First-principles data

[scalar-relativistic ωB97M-V] chromium–lutetium neutral-atom pair in isolation, lowest-lying state found, measured from the free-atom dissociation limit (remark: not checked against measurements): interatomic potential energy U(r) at r = 0.3 Å = 9456.4 eV, interatomic potential energy U(r) at r = 0.35 Å = 6283.2 eV, interatomic potential energy U(r) at r = 0.4 Å = 4259.0 eV, interatomic potential energy U(r) at r = 0.45 Å = 2948.5 eV, interatomic potential energy U(r) at r = 0.5 Å = 2095.2 eV, interatomic potential energy U(r) at r = 0.6 Å = 1127.6 eV
[DFT (PBEsol)] Nb (Im-3m), 1/2⟨111⟩ edge dislocation, Burgers vector 1/2⟨111⟩, line along ⟨112⟩, glide plane (110), dipole array with cores 25 Å apart (remark: not checked against measurements): E_core (r_c = b) = 0.415 eV/Å, dislocation line energy (core + elastic) = 0.649 eV/Å, prelogarithmic factor Kb²/4π = 0.170 eV/Å, excess volume per unit length, ΔV/L = 1.6 Å³/Å
[DD-RSH-CAM] cristobalite-like GeSe₂ (I-42d, no. 122), Mg-for-Ge substitution (remark: a further charge may be stable): upper limit of the stable charge-state range = 0.00 e, lowest stable charge state = -2 e
[r2SCAN meta-GGA] V_O–S complex near the a-Al₂O₃/a-InGaZnO₄ interface, 0.6 Å into the a-Al₂O₃ from interface 1 (remark: one site in one model; a lower structure may be missing; includes a wider rearrangement of the stack; not checked against measurements): S binding energy at fixed charge state q = +2 (free-atom reference, positive = bound) = 1.12 eV
[LAK on r2SCAN geometries] amorphous InGaZnO4 of low density (4.75 g/cm³), O atom (bonded to 2 Ga and 1 Zn at 1.80 to 2.06 Å), defect-free, quenched sample 3 (remark: such values missed their lab check; a learned potential made the glass; the sign means little, as η is near 1): oxygen-17 quadrupolar coupling C_Q = -3.73 MHz
[RPBE on r2SCAN+rVV10 geometries] one Ag atom on free-standing monolayer 1H-MoS2 with two neighbouring S vacancies in the upper face (remark: not checked against measurements): ΔE‡ for downward passage through the sheet, relative to the landing site on the upper face = 5.48 eV, permeation barrier through the sheet from the lower side, relative to the adsorption site where the atom lands = 4.40 eV
[CCSD(T)//ωB97X-D3(BJ)] gaseous InHI, name: hydridoiodoindium (remark: not checked against measurements): vertical ionisation energy (VIE) = 7.84 eV, adiabatic IP = 7.04 eV, adiabatic electron affinity (EA_a) = 2.37 eV
[B2GP-PLYP-D3(BJ)//ωB97X-D3(BJ)] gas-phase ion-pair formation e⁻ + IrCp(CO)(NCMe) → IrCp(CO)⁻ + MeCN⁺ + e⁻, NCMe: acetonitrile (remark: not checked against measurements): reaction threshold energy from thermochemistry at 0 K = 12.17 eV